DFT results

Cd$_{0.143}$Pb$_{0.857}$Te (Fm$\bar{3}$m), random mixed crystal by r2SCAN+rVV10 -> ΔE$_{mix}$ 6.0 meV atom⁻¹, ΔH$_{mix}$/[x(1 − x)] 0.098 eV per shared site, ρ 8.03 g/cm^3, excess volume over the linear Vegard interpolation between end members 0.0 %
Ti2.25Zr0.75Si (P42/n), random alloy by DFT-r2SCAN -> ΔE$_{mix}$ 36.2 meV atom⁻¹, ΔH$_{mix}$/[x(1 − x)] 0.257 eV per shared site, ρ 4.85 g/cm^3, excess volume over the linear Vegard interpolation between end members 0.6 %
Ag0.25Cu1.75ZnSiS4 (Pc), random alloy by DFT-r2SCAN -> ΔE$_{mix}$ 5.6 meV atom⁻¹, ΔH$_{mix}$/[x(1 − x)] 0.206 eV per shared site, ρ 4.09 g/cm^3, excess volume over the linear Vegard interpolation between end members 0.0 %
Y$_{0.767}$Ge$_{0.233}$Te (Imm2), random mixed crystal by r2SCAN+rVV10 (remark: The cell didn't keep the structure that is given, since its atoms moved up to 2.2 Å from their sites and it was strained by 7%, so its values are those of a distorted form) -> ΔE$_{mix}$ -121.8 meV atom⁻¹, ΔH$_{mix}$/[x(1 − x)] -1.362 eV per shared site, ρ 5.72 g/cm^3, excess volume over the linear Vegard interpolation between end members 10.0 %
Y$_{1.75}$Gd$_{0.25}$Ti$_{2}$O$_{7}$ (Fd$\bar{3}$m), random mixed crystal by DFT-r2SCAN -> ΔE$_{mix}$ 0.0 meV atom⁻¹, ΔH$_{mix}$/[x(1 − x)] 0.002 eV per shared site, total spin moment per atom 0.00 Bohr magnetons per atom, ρ 5.18 g/cm^3, excess volume over the linear Vegard interpolation between end members 0.0 %
Hg0.629Zn0.371Se (F-43m), random alloy by r2SCAN+rVV10 -> ΔE$_{mix}$ 11.3 meV atom⁻¹, ΔH$_{mix}$/[x(1 − x)] 0.097 eV per shared site, ρ 7.24 g/cm^3, excess volume over the linear Vegard interpolation between end members -0.5 %
Sb$_{0.5}$Nb$_{1.5}$O$_{5}$ (C2/c), random mixed crystal by DFT-r2SCAN -> ΔE$_{mix}$ -6.9 meV atom⁻¹, ΔH$_{mix}$/[x(1 − x)] -0.129 eV per shared site, ρ 5.57 g/cm^3, excess volume over the linear Vegard interpolation between end members -0.1 %
Mg$_{0.75}$Zn$_{0.25}$V$_{2}$O$_{4}$ (I4$_{1}$/a), random mixed crystal by r2SCAN+U -> ΔE$_{mix}$ -0.3 meV atom⁻¹, ΔH$_{mix}$/[x(1 − x)] -0.012 eV per shared site, total spin moment per atom 0.00 Bohr magnetons per atom, ρ 4.45 g/cm^3, excess volume over the linear Vegard interpolation between end members 0.0 %